{"formula": "intermetallic Ta3In", "sg": "P4/mmm", "xc": "PBEsol", "elastic stiffness constant C13 [GPa]": 126.6, "elastic stiffness constant C33 [GPa]": 216.5, "elastic stiffness constant C44 [GPa]": 103.5, "intraband plasma frequency ωp (isotropic average) [eV]": 3.763, "c-axis Drude plasma frequency [eV]": 3.010, "product of resistivity and electron mean free path, averaged over directions [10⁻¹⁶ Ω m²]": 17.17}
{"formula": "GeAs2S4", "sg": "R-3m", "xc": "rVV10", "elastic stiffness constant C13 [GPa]": 22.80, "elastic stiffness constant C33 [GPa]": 51.61, "elastic stiffness constant C44 [GPa]": 23.16, "Poisson's ratio (Hill)": 0.253}
{"formula": "barium palladium oxide BaPdO3", "sg": "P6_322", "xc": "SG4", "elastic stiffness constant C13 [GPa]": 60.58, "elastic stiffness constant C33 [GPa]": 230.1, "elastic stiffness constant C44 [GPa]": 36.66, "Poisson's ratio (Hill)": 0.332, "longitudinal wave speed cL in a polycrystal [km/s]": 4.824, "S-wave velocity of the polycrystalline material [km/s]": 2.421}
{"formula": "La2AsSe", "sg": "P4/mmm", "xc": "PBEsol", "elastic stiffness constant C13 [GPa]": 19.87, "elastic stiffness constant C33 [GPa]": 191.5, "elastic stiffness constant C44 [GPa]": 24.99, "intraband plasma frequency ωp (isotropic average) [eV]": 4.061, "Drude ħω_p (ab-plane component) [eV]": 4.022, "c-axis Drude plasma frequency [eV]": 4.136}
{"formula": "scandium aluminum oxide ScAl3O6", "sg": "P-6m2", "xc": "PBEsol", "elastic stiffness constant C13 [GPa]": 93.88, "elastic stiffness constant C33 [GPa]": 334.1, "elastic stiffness constant C44 [GPa]": 92.73, "Poisson's ratio (Hill)": 0.359, "longitudinal wave speed cL in a polycrystal [km/s]": 8.784, "S-wave velocity of the polycrystalline material [km/s]": 4.119}
{"formula": "sodium indium zirconium fluoride NaInZrF6", "sg": "P312", "xc": "PBEsol", "elastic stiffness constant C13 [GPa]": 15.38, "elastic stiffness constant C33 [GPa]": 20.66, "elastic stiffness constant C44 [GPa]": 8.32, "Poisson's ratio (Hill)": 0.344, "longitudinal wave speed cL in a polycrystal [km/s]": 3.052, "S-wave velocity of the polycrystalline material [km/s]": 1.490}
{"formula": "MgSc2O", "sg": "R3m", "xc": "PBEsol", "elastic stiffness constant C13 [GPa]": 36.28, "elastic stiffness constant C33 [GPa]": 154.9, "elastic stiffness constant C44 [GPa]": 11.00, "intraband plasma frequency ωp (isotropic average) [eV]": 3.255, "Drude ħω_p (ab-plane component) [eV]": 3.693, "c-axis Drude plasma frequency [eV]": 2.125}
{"formula": "lanthanum iridium telluride La2IrTe", "sg": "R-3m", "xc": "HSE03", "elastic stiffness constant C13 [GPa]": 48.37, "elastic stiffness constant C33 [GPa]": 106.4, "elastic stiffness constant C44 [GPa]": 33.69, "Poisson's ratio (Hill)": 0.302, "longitudinal wave speed cL in a polycrystal [km/s]": 3.610, "S-wave velocity of the polycrystalline material [km/s]": 1.924}
{"formula": "yttrium cobalt phosphide YCo2P2", "sg": "I4/mmm", "xc": "HSE06", "elastic stiffness constant C13 [GPa]": 105.8, "elastic stiffness constant C33 [GPa]": 293.6, "elastic stiffness constant C44 [GPa]": 137.4, "highest spin moment of any atom [μ_B]": 1.044, "Poisson's ratio (Hill)": 0.209, "longitudinal wave speed cL in a polycrystal [km/s]": 7.050}
{"formula": "GaAl2B2N5", "sg": "R3m", "xc": "PBEsol", "elastic stiffness constant C13 [GPa]": 101.7, "elastic stiffness constant C33 [GPa]": 614.1, "elastic stiffness constant C44 [GPa]": 113.1, "Poisson's ratio (Hill)": 0.287, "calculated Vickers hardness (empirical relation) [GPa]": 17.73, "longitudinal wave speed cL in a polycrystal [km/s]": 9.839}
{"formula": "Ba2ScO3Cl", "sg": "P4/nmm", "xc": "PBEsol", "elastic stiffness constant C13 [GPa]": 41.96, "elastic stiffness constant C33 [GPa]": 94.59, "elastic stiffness constant C44 [GPa]": 29.70, "Poisson's ratio (Hill)": 0.274, "longitudinal wave speed cL in a polycrystal [km/s]": 4.873, "S-wave velocity of the polycrystalline material [km/s]": 2.719}
{"formula": "Sr2GeI6", "sg": "R-3m", "xc": "HSE06+D3(BJ)", "elastic stiffness constant C13 [GPa]": 10.36, "elastic stiffness constant C33 [GPa]": 24.13, "elastic stiffness constant C44 [GPa]": 7.92, "Poisson's ratio (Hill)": 0.276}
{"formula": "intermetallic Ba2MgAu", "sg": "P4/mmm", "xc": "PBEsol", "elastic stiffness constant C13 [GPa]": 18.73, "elastic stiffness constant C33 [GPa]": 31.35, "elastic stiffness constant C44 [GPa]": 16.01, "intraband plasma frequency ωp (isotropic average) [eV]": 4.167, "Drude ħω_p (ab-plane component) [eV]": 4.339, "c-axis Drude plasma frequency [eV]": 3.798}
{"formula": "intermetallic ScRhPtIn", "sg": "I-4m2", "xc": "PBEsol", "elastic stiffness constant C13 [GPa]": 145.7, "elastic stiffness constant C33 [GPa]": 229.5, "elastic stiffness constant C44 [GPa]": 90.77, "intraband plasma frequency ωp (isotropic average) [eV]": 4.975, "Drude ħω_p (ab-plane component) [eV]": 2.601, "c-axis Drude plasma frequency [eV]": 7.793}
{"formula": "intermetallic ScRhGa", "sg": "P-6m2", "xc": "HSE06", "elastic stiffness constant C13 [GPa]": 59.65, "elastic stiffness constant C33 [GPa]": 183.1, "elastic stiffness constant C44 [GPa]": 31.64, "Poisson's ratio (Hill)": 0.361, "longitudinal wave speed cL in a polycrystal [km/s]": 5.077, "S-wave velocity of the polycrystalline material [km/s]": 2.371}
{"formula": "Ti2Ge5C7", "sg": "R3m", "xc": "PBEsol", "elastic stiffness constant C13 [GPa]": 84.01, "elastic stiffness constant C33 [GPa]": 353.9, "elastic stiffness constant C44 [GPa]": 57.39, "Poisson's ratio (Hill)": 0.278, "longitudinal wave speed cL in a polycrystal [km/s]": 7.541, "S-wave velocity of the polycrystalline material [km/s]": 4.181}
{"formula": "cadmium iron silicide Cd2Fe3Si", "sg": "R-3m", "xc": "PBEsol", "elastic stiffness constant C13 [GPa]": 93.71, "elastic stiffness constant C33 [GPa]": 261.2, "elastic stiffness constant C44 [GPa]": 73.69, "highest spin moment of any atom [μ_B]": 2.010, "Poisson's ratio (Hill)": 0.282, "longitudinal wave speed cL in a polycrystal [km/s]": 5.372}
{"formula": "Ti3HfCu2", "sg": "P4/mmm", "xc": "PBEsol", "elastic stiffness constant C13 [GPa]": 115.2, "elastic stiffness constant C33 [GPa]": 156.7, "elastic stiffness constant C44 [GPa]": 73.19, "highest spin moment of any atom [μ_B]": 0.618, "intraband plasma frequency ωp (isotropic average) [eV]": 3.347, "Drude ħω_p (ab-plane component) [eV]": 3.598}
{"formula": "intermetallic SrAu", "sg": "R-3m", "xc": "PBEsol", "elastic stiffness constant C13 [GPa]": 10.49, "elastic stiffness constant C33 [GPa]": 20.58, "elastic stiffness constant C44 [GPa]": 6.80, "Poisson's ratio (Hill)": 0.339, "longitudinal wave speed cL in a polycrystal [km/s]": 2.374, "S-wave velocity of the polycrystalline material [km/s]": 1.173}
{"formula": "Cu2AlBSe4", "sg": "I-4", "xc": "PBEsol", "elastic stiffness constant C13 [GPa]": 69.63, "elastic stiffness constant C33 [GPa]": 121.8, "elastic stiffness constant C44 [GPa]": 49.72, "Poisson's ratio (Hill)": 0.305, "longitudinal wave speed cL in a polycrystal [km/s]": 5.077, "S-wave velocity of the polycrystalline material [km/s]": 2.687}
{"formula": "ZnAt2", "sg": "P-3m1", "xc": "LDA", "elastic stiffness constant C13 [GPa]": 10.65, "elastic stiffness constant C33 [GPa]": 28.70, "elastic stiffness constant C44 [GPa]": 5.36, "Poisson's ratio (Hill)": 0.310}
{"formula": "ordered NbW0.5Mo0.5", "sg": "P4/mmm", "xc": "PBEsol", "elastic stiffness constant C13 [GPa]": 158.1, "elastic stiffness constant C33 [GPa]": 403.5, "elastic stiffness constant C44 [GPa]": 65.62, "intraband plasma frequency ωp (isotropic average) [eV]": 8.116, "Drude ħω_p (ab-plane component) [eV]": 8.144, "c-axis Drude plasma frequency [eV]": 8.059}
{"formula": "In2Ga5P7", "sg": "I-4m2", "xc": "PBEsol", "elastic stiffness constant C13 [GPa]": 58.20, "elastic stiffness constant C33 [GPa]": 122.2, "elastic stiffness constant C44 [GPa]": 57.21, "Poisson's ratio (Hill)": 0.260, "calculated Vickers hardness (empirical relation) [GPa]": 6.813, "longitudinal wave speed cL in a polycrystal [km/s]": 5.634}
{"formula": "Sc2SbSe", "sg": "P4/mmm", "xc": "LDA", "elastic stiffness constant C13 [GPa]": 22.80, "elastic stiffness constant C33 [GPa]": 213.9, "elastic stiffness constant C44 [GPa]": 32.11, "Poisson's ratio (Hill)": 0.259, "longitudinal wave speed cL in a polycrystal [km/s]": 5.175, "S-wave velocity of the polycrystalline material [km/s]": 2.953}
{"formula": "intermetallic ScPt2Cu", "sg": "I4/mmm", "xc": "PBEsol", "elastic stiffness constant C13 [GPa]": 157.0, "elastic stiffness constant C33 [GPa]": 253.1, "elastic stiffness constant C44 [GPa]": 93.08, "Poisson's ratio (Hill)": 0.322, "longitudinal wave speed cL in a polycrystal [km/s]": 4.578, "S-wave velocity of the polycrystalline material [km/s]": 2.345}
{"formula": "Li2BeSnS4", "sg": "I-4", "xc": "PBEsol", "elastic stiffness constant C13 [GPa]": 40.64, "elastic stiffness constant C33 [GPa]": 62.88, "elastic stiffness constant C44 [GPa]": 33.58, "Poisson's ratio (Hill)": 0.297, "longitudinal wave speed cL in a polycrystal [km/s]": 5.101, "S-wave velocity of the polycrystalline material [km/s]": 2.743}
{"formula": "magnesium cadmium zinc oxide Mg2CdZnO4", "sg": "R3m", "xc": "PBEsol", "elastic stiffness constant C13 [GPa]": 98.75, "elastic stiffness constant C33 [GPa]": 300.8, "elastic stiffness constant C44 [GPa]": 68.22, "Poisson's ratio (Hill)": 0.292, "longitudinal wave speed cL in a polycrystal [km/s]": 6.712, "S-wave velocity of the polycrystalline material [km/s]": 3.638}
{"formula": "Rb2TeBr4I2", "sg": "I4/m", "xc": "HISS", "elastic stiffness constant C13 [GPa]": 5.96, "elastic stiffness constant C33 [GPa]": 14.96, "elastic stiffness constant C44 [GPa]": 4.18, "Poisson's ratio (Hill)": 0.288, "longitudinal wave speed cL in a polycrystal [km/s]": 1.789, "S-wave velocity of the polycrystalline material [km/s]": 0.976}
{"formula": "TaNiTi2", "sg": "P4/mmm", "xc": "PBEsol", "elastic stiffness constant C13 [GPa]": 162.0, "elastic stiffness constant C33 [GPa]": 157.7, "elastic stiffness constant C44 [GPa]": 81.48, "intraband plasma frequency ωp (isotropic average) [eV]": 4.492, "Drude ħω_p (ab-plane component) [eV]": 4.987, "c-axis Drude plasma frequency [eV]": 3.285}
{"formula": "Y2ScMg", "sg": "P4mm", "xc": "PBEsol", "elastic stiffness constant C13 [GPa]": 41.52, "elastic stiffness constant C33 [GPa]": 46.35, "elastic stiffness constant C44 [GPa]": 39.51, "intraband plasma frequency ωp (isotropic average) [eV]": 3.004, "Drude ħω_p (ab-plane component) [eV]": 2.961, "c-axis Drude plasma frequency [eV]": 3.089}
{"formula": "PdCuAl2", "sg": "P4/mmm", "xc": "PBEsol", "elastic stiffness constant C13 [GPa]": 140.5, "elastic stiffness constant C33 [GPa]": 177.9, "elastic stiffness constant C44 [GPa]": 101.8, "Poisson's ratio (Hill)": 0.341, "longitudinal wave speed cL in a polycrystal [km/s]": 5.728, "S-wave velocity of the polycrystalline material [km/s]": 2.811}
{"formula": "SrGe2Te3", "sg": "P-3m1", "xc": "PBEsol", "elastic stiffness constant C13 [GPa]": 35.54, "elastic stiffness constant C33 [GPa]": 81.43, "elastic stiffness constant C44 [GPa]": 48.06, "Poisson's ratio (Hill)": 0.225, "longitudinal wave speed cL in a polycrystal [km/s]": 3.931, "S-wave velocity of the polycrystalline material [km/s]": 2.342}